Computed values

Neutral V_Pb in PbPdTi (space group F-43m, No. 216) (24-atom cell) was studied in DFT (r2SCAN), where its mean outward NN displacement Δr around the defect equals -0.895 angstrom and its largest atomic shift in the host crystal equals 0.895 angstrom.
Neutral Ge_Si in AgSr2GeSi2 (space group Fmmm, No. 69) (24-atom cell) was studied in DFT (r2SCAN), where its mean outward NN displacement Δr around the defect equals 0.052 angstrom and its largest atomic shift in the host crystal equals 0.072 angstrom.
Neutral V_Ga in Ga2Co2Sr (space group I4/mmm, No. 139) (25-atom cell) was studied in DFT (r2SCAN), where its mean outward NN displacement Δr around the defect equals -0.446 angstrom and its largest atomic shift in the host crystal equals 0.466 angstrom.
Neutral V_Pt (next to 4 Ga and 8 Pt) in GaPt6Hf (space group P4/mmm, No. 123) (32-atom cell) was studied in DFT (r2SCAN), where its mean outward NN displacement Δr around the defect equals -0.056 angstrom and its largest atomic shift in the host crystal equals 0.098 angstrom.
Neutral V_Ag (site 3 of 3) in SnAg5Mg6 (space group C2/m, No. 12) (24-atom cell) was studied in DFT (r2SCAN) (remark: doubtful: the result may have an error that comes from the set-up or the analysis), where its mean outward NN displacement Δr around the defect equals -0.017 angstrom.
Neutral V_Al (site 4 of 4) in Al4In2P5Sb (space group P3m1, No. 156) (36-atom cell) was studied in DFT (r2SCAN), where its mean outward NN displacement Δr around the defect equals 0.071 angstrom and its largest atomic shift in the host crystal equals 0.131 angstrom.
Within DFT (r2SCAN), a neutral C vacancy in Zr4CuC2N (space group R-3m) (32-atom cell) is found to have a mean outward NN displacement Δr around the defect of 0.066 angstrom.
Within DFT (r2SCAN), neutral V_Tl in TlO3Cl (space group R3m, No. 160) (35-atom cell) is found to have a mean outward NN displacement Δr around the defect of 0.268 angstrom and a largest atomic shift in the host crystal of 0.520 angstrom.
Within DFT (r2SCAN), neutral Nb_Mo (site 1 of 3) in Mo7Nb (space group R-3m, No. 166) (32-atom cell) is found to have a mean outward NN displacement Δr around the defect of 0.020 angstrom and a largest atomic shift in the host crystal of 0.023 angstrom.
Within DFT (PBEsol), neutral V_Ge (site 8 of 13) in SnGe13 (space group Cm, No. 8) (42-atom cell) is found to have a mean outward NN displacement Δr around the defect of -0.414 angstrom and a largest atomic shift in the host crystal of 0.576 angstrom.
Within DFT (r2SCAN), neutral V_Zn (site 1 of 3) in Zn6S5Se (space group P31m, No. 157) (36-atom cell) is found to have a mean outward NN displacement Δr around the defect of -0.024 angstrom and a largest atomic shift in the host crystal of 0.072 angstrom.
Within hybrid DFT (HSE06), neutral V_S (site 2 of 5) in Pb7S5SeTe (space group Cm, No. 8) (42-atom cell) is found to have a mean outward NN displacement Δr around the defect of -0.071 angstrom and a largest atomic shift in the host crystal of 0.107 angstrom.
Within DFT (r2SCAN), neutral V_Mn in MnRb2Cl5Br (space group I4mm, No. 107) (36-atom cell) is found to have a mean outward NN displacement Δr around the defect of -0.183 angstrom and a largest atomic shift in the host crystal of 2.029 angstrom.
Neutral V_I in CaSrNI (space group P6_3mc, No. 186) (32-atom cell) was studied in DFT (r2SCAN), where its mean outward NN displacement Δr around the defect equals -0.032 angstrom and its largest atomic shift in the host crystal equals 0.036 angstrom.
Within DFT (r2SCAN), neutral V_Ni (next to 6 Cu, 2 Ga and 4 Ni) in GaCu2Ni3 (space group Cmmm, No. 65) (36-atom cell) is found to have a mean outward NN displacement Δr around the defect of -0.027 angstrom and a largest atomic shift in the host crystal of 0.065 angstrom.
A neutral Sc-on-In antisite in ScPd5In2 (space group I4/mmm) (32-atom cell) was studied in DFT (r2SCAN), where its mean outward NN displacement Δr around the defect equals -0.014 angstrom and its largest atomic shift in the host crystal equals 0.032 angstrom.